DFT results

C2N4O4S3 [C2/c]
functional: r2SCAN+rVV10
directionally averaged hole effective mass (harmonic mean): 3.437 mₑ

Ba₂ScNbO₆ [No. 38], -1.5% isotropic strain within the (010) plane
functional: WC
remark: doubtful
directionally averaged hole effective mass (harmonic mean): 1.652 mₑ

Tl₂InBr₄Cl [No. 107]
functional: DFT-LDA
remark: doubtful
directionally averaged hole effective mass (harmonic mean): 1.541 mₑ

Al₆Se₅S [No. 156], +1.5% isotropic strain within the (0001) plane
functional: PBEsol+D3
directionally averaged hole effective mass (harmonic mean): 0.543 mₑ

C₇H₄F₂Se [No. 11]
functional: PBEsol+D3(BJ)
remark: doubtful
directionally averaged hole effective mass (harmonic mean): 7.090 mₑ

Ca₂CdPSb [No. 36], -1% [100] uniaxial strain
functional: DFT (PBEsol)
directionally averaged hole effective mass (harmonic mean): 0.398 mₑ
ΔE vs. the undeformed cell: 0.736 meV atom⁻¹
applied uniaxial stress (σ > 0 for tension): -0.849 GPa

SnF4 [C2/c]
functional: DFT-LDA
directionally averaged hole effective mass (harmonic mean): 1.334 mₑ

HI₃ [No. 11]
functional: MVS
remark: doubtful
directionally averaged hole effective mass (harmonic mean): 1.317 mₑ